First-principles data

formula & space group & case & method & remark & result \\
\hline
am-HfO$_2$ with a surface OH concentration of 6.7 per nm² & - & O atom (bonded to H and O, and to Hf of the surface; donating an H bond to O) of intact adsorbed H2O2, surface coverage 0.84 nm⁻² & r²SCAN ΔSCF on r²SCAN+rVV10 geometries & not checked against measurements; one small patch, and a learned potential made the glass; less sure, as electrons probably drifted into a level that the hole pulls down & O 1s binding energy shift relative to the O atom bonded to H and O in gas-phase H$_2$O$_2$ -2.64 eV; final-state (screening) part of the O 1s shift (relative to O bonded to H and O in gaseous H2O2) -2.41 eV \\
hydroxylated α-Al2O3(0001), with 15.3 bridging OH per nm² & - & O atom (in C8H11O2Si; bonded to C and Si; accepting an H bond from O; one of 2 alike) of the adsorbed product of the step O-H* + SiPh(OMe)3 → O-SiPh(OMe)2* + MeOH, coverage 0.73 per nm² & PBEsol ΔSCF on r²SCAN+rVV10 geometries & not checked against measurements; the product may have lower forms & core-level O 1s binding-energy shift (relative to O bonded to C and Si in gaseous SiPh(OMe)3) -0.92 eV \\
amorphous In-Zn oxide (In:Zn = 1:3) & - & O atom (of a hydroxyl; neighbours Zn at 1.98 Å (which has 4 O), Zn at 2.09 Å (4 O), Zn at 2.13 Å (5 O); H at 1.026 Å; 1.03 Å from the defect) at interstitial H (charge +1; as a hydroxyl; nearest metals Zn at 2.3 Å, Zn at 2.3 Å, Zn at 2.5 Å, Zn at 2.5 Å and In at 2.6 Å) & HSE06 ΔSCF on r²SCAN geometries & a learned potential made the glass; without the cell's charged background, about 0.2 eV higher per unit of positive charge & ΔBE(O 1s) relative to the O mean in the defect-free film 1.01 eV \\
amorphous Al2O3 on ZnO(11-20) & - & O atom (bonded to 2 Al at 1.71 to 1.77 Å with an angle of 135°; 3.0 Å into the amorphous Al2O3 from the interface) in a stack & r²SCAN ΔSCF on HSE06 geometries & atoms' shifts narrowly missed their lab check; one small model of the interface; includes this model's interface dipole & O 1s binding energy shift relative to the average inside the ZnO layer -0.80 eV \\
amorphous indium gallium zinc oxide with an atomic ratio of In:Ga:Zn = 3:1:1 & - & O atom (of a hydroxyl; neighbours In at 2.12 Å (which has 7 O), In at 2.18 Å (6 O); H at 0.992 Å; 0.99 Å from the defect) at interstitial H (charge +1; as a hydroxyl; nearest metals In at 2.4 Å, In at 2.8 Å, Zn at 2.8 Å, In at 2.8 Å and In at 2.9 Å) & HSE06 ΔSCF on r²SCAN geometries & a learned potential made the glass; without the cell's charged background, about 0.2 eV higher per unit of positive charge & ΔBE(O 1s) relative to the O mean in the defect-free film 0.97 eV \\
pristine RuAl(110) & - & O atom (bonded to H and C, and to Ru of the surface) of intact adsorbed iPrOH, surface coverage 1.00 nm⁻² & r²SCAN ΔSCF on r²SCAN+rVV10 geometries & not checked against measurements & core-level O 1s binding-energy shift (relative to O bonded to H and C in gaseous iPrOH, after adding the adsorbate-free surface's work function) -0.65 eV; initial-state part of the O 1s shift (relative to O bonded to H and C in gaseous iPrOH, after adding the adsorbate-free surface's work function) 2.30 eV; final-state (screening) part of the O 1s shift (relative to O bonded to H and C in gaseous iPrOH, after adding the adsorbate-free surface's work function) -2.95 eV \\
low-density a-InGaZnO$_4$ (ρ = 5.24 g/cm³) & - & O atom (neighbours Ga at 1.80 Å (which has 3 O), Zn at 1.90 Å (4 O), In at 2.12 Å (5 O); 2.81 Å from the defect) at an O vacancy holding one H (charge +1; as H on metal; the missing O was bonded to 2 Ga and 1 Zn; nearest metals Ga at 1.8 Å, Ga at 1.9 Å, Zn at 2.6 Å, Zn at 3.0 Å and Zn at 3.2 Å) & r²SCAN ΔSCF & not checked against measurements; a learned potential made the glass; without the cell's charged background, about 0.2 eV higher per unit of positive charge & ΔBE(O 1s) relative to the O mean in the defect-free film 0.16 eV \\
amorphous Al$_2$O$_3$ sandwiched between TiN(001) electrodes with 5.2 additional O atoms/nm² & - & O atom (bonded to 1 Ti at 1.79 Å and 2 Al at 1.93 to 1.97 Å; 3.0 Å from the defect's centre; 1.9 Å into the amorphous Al2O3 from the electrode's outer plane) at O on N's site (in the electrode's outer plane) in a stack & r²SCAN ΔSCF & atoms' shifts narrowly missed their lab check; one small model of the interface; the stack has a lower, rebuilt form & defect-induced shift in the O 1s binding energy of the same atom 0.08 eV \\
a-Al$_2$O$_3$/β-Ga$_2$O$_3$(-201) & - & O atom (bonded to 1 H at 1.07 Å and 3 Ga at 1.92 to 2.09 Å; bonded to the added H; 3.7 Å into the β-Ga2O3 from the interface) at an O vacancy with added H (charge +3; 4.6 Å into the β-Ga2O3 from the interface) in a stack & HSE06 ΔSCF & atoms' shifts narrowly missed their lab check; one small model of the interface; the glass has partly ordered; includes a wider rearrangement of the stack; atoms move off their sites; the passivant doesn't stay bonded at the defect & core-level O 1s binding-energy shift (relative to the mean line inside the β-Ga2O3 without the defect) 2.49 eV \\
bare W(110) & - & O atom (bonded to N, and to W of the surface) of intact adsorbed NO, coverage 0.88 per nm² & r²SCAN ΔSCF on r²SCAN+rVV10 geometries & not checked against measurements; at best metastable, as a reacted form is lower & ΔBE(O 1s) vs. O bonded to 2 H in gas-phase H$_2$O, after adding the work function Φ of the adsorbate-free surface -4.23 eV; initial-state contribution to ΔCEBE(O 1s) w.r.t. O bonded to 2 H in an isolated H$_2$O molecule, with the work function φ of the adsorbate-free slab added 1.81 eV; screening contribution to the O 1s binding energy shift with respect to O bound to 2 H in gaseous H$_2$O, with the work function of the adsorbate-free surface added -6.04 eV \\
β-Ga$_2$O$_3$ & - & Hf$_{\mathrm{Ga}}$ defect, charge +1, on the Ga site with 6 O at 1.94 to 2.07 Å, atom: O with 2 Ga at 1.86 to 1.99 Å and 1 Hf at 2.01 Å, 2.0 Å from the defect & r²SCAN ΔSCF & such values missed their lab check & O 1s core-level shift relative to the same site in the perfect crystal 0.66 eV; O 1s binding energy minus its site-averaged value in the defect-free lattice 0.44 eV; initial-state component of the oxygen 1s XPS chemical shift, referenced to the same crystallographic site in the defect-free host 0.66 eV; core-hole screening component of the oxygen 1s XPS chemical shift vs. the same crystallographic site in the defect-free crystal 0.00 eV \\
amorphous indium gallium zinc oxide with an atomic ratio of In:Ga:Zn = 1:1:4 & - & O atom (neighbours Zn at 1.97 Å (which has 3 O), Ga at 1.97 Å (5 O), Zn at 2.03 Å (4 O), In at 2.19 Å (6 O); 2.66 Å from the defect) at an O vacancy holding one H (charge -1; as H on metal; the missing O was bonded to 1 Ga and 2 Zn; nearest metals Zn at 1.6 Å, Zn at 1.7 Å, Zn at 2.1 Å, Zn at 2.2 Å and Zn at 3.3 Å) & LAK ΔSCF on r²SCAN geometries & not checked against measurements; a learned potential made the glass; it may ionize in a larger cell; metals trap two of the electrons, and in HSE06 such forms are almost never as stable as charge +1; includes a lasting rearrangement of the glass; without the cell's charged background, about 0.2 eV higher per unit of positive charge & ΔBE(O 1s) relative to the O mean in the defect-free film -0.23 eV \\
a-GaZnO (Ga:Zn = 1:2) & - & O atom (of a hydroxyl; neighbours Ga at 1.85 Å (which has 4 O), Zn at 1.97 Å (4 O); H at 1.010 Å; 1.01 Å from the defect) at interstitial H (charge -1; as a hydroxyl; nearest metals Zn at 2.4 Å, Ga at 2.4 Å, Zn at 2.4 Å, Zn at 2.7 Å and Zn at 2.7 Å) & LAK ΔSCF on r²SCAN geometries & a learned potential made the glass; metals trap two of the electrons, and in HSE06 such forms are almost never as stable as charge +1; without the cell's charged background, about 0.2 eV higher per unit of positive charge & ΔBE(O 1s) relative to the O mean in the defect-free film 0.87 eV \\
2H-MoS$_2$ & P6$_3$/mmc, #194 & (O$_{\mathrm{S}}$ + O$_{\mathrm{S}}$) complex, 2H polytype, at the measured lattice, charge 0, atom: O with 3 Mo at 2.06 Å and 1 O at 2.35 Å, part of the defect & PBEsol ΔSCF on r²SCAN geometries & such values missed their lab check & O 1s core-level binding energy shift relative to substitutional O on the S site in charge state 0 -0.03 eV \\
amorphous InGaZn$_4$O$_7$ with an amorphous HfO$_2$ overlayer & - & O atom (bonded to 3 Zn at 1.92 to 2.22 Å and 1 Hf at 2.17 Å; 3.3 Å from the defect's centre; 1.2 Å into the amorphous InGaZn4O7 from the interface) at an O vacancy with added 2 H (charge +2; 0.1 Å into the amorphous InGaZn4O7 from the interface) in a stack & PBEsol ΔSCF on HSE06 geometries & atoms' shifts narrowly missed their lab check; one small model of the interface; includes a wider rearrangement of the stack & defect-induced shift in the O 1s binding energy of the same atom 0.29 eV; initial-state term of ΔE$_B$(O 1s) relative to the same atom in the defect-free model 0.38 eV; final-state relaxation contribution to the O 1s BE shift vs. the same atom with no defect -0.09 eV \\
amorphous In-Ga oxide (In:Ga = 3:1) & - & O atom (of a hydroxyl; neighbours In at 2.15 Å (which has 5 O), In at 2.19 Å (5 O); H at 0.982 Å; 0.98 Å from the defect) at interstitial H (charge -1; as a hydroxyl; nearest metals In at 2.7 Å, In at 2.7 Å, In at 2.7 Å, Ga at 2.8 Å and In at 3.2 Å) & HSE06 ΔSCF on r²SCAN geometries & a learned potential made the glass; metals trap two of the electrons, and in HSE06 such forms are almost never as stable as charge +1; includes a lasting rearrangement of the glass; without the cell's charged background, about 0.2 eV higher per unit of positive charge & ΔBE(O 1s) relative to the O mean in the defect-free film 1.32 eV \\